Calculated properties

Formula	Space group	Functional	Result
Fe2Ti3P6O24Te	P1	r2SCAN+U	O 2p orbital occupancy per atom 5.0; mean energy of the filled oxygen 2p states measured from the valence band edge -5.48 eV; Te 5s orbital occupancy per atom 1.7; mean energy of the filled tellurium 5s states measured from the valence band edge -10.75 eV; Te 5p orbital occupancy per atom 1.7; mean energy of the filled tellurium 5p states measured from the valence band edge -8.21 eV
Sn₂CaSb₂	Cmcm, No. 63	r2SCAN+rVV10	N_3d(E_F) of Ca in states/(eV·Ca atom) 0.16; N_5s(E_F) of Sn in states/(eV·Sn atom) 0.060; N_5p(E_F) of Sn in states/(eV·Sn atom) 0.22; N_5s(E_F) of Sb in states/(eV·Sb atom) 0.023; N_5p(E_F) of Sb in states/(eV·Sb atom) 0.37
Ba2Ag4ZnGa3	P-4m2	r2SCAN	Ga 4s orbital occupancy per atom 1.6; occupied Ga 4s band centre relative to E_F -6.08 eV; Ga 4p orbital occupancy per atom 2.7; occupied Ga 4p band centre relative to E_F -2.12 eV
InPt₆Ta	P4/mmm, No. 123	r2SCAN	stiffness coefficient c11 347 GPa; stiffness coefficient c12 197 GPa; stiffness coefficient c13 189 GPa; stiffness coefficient c33 331 GPa; stiffness coefficient c44 102 GPa; stiffness coefficient c66 120 GPa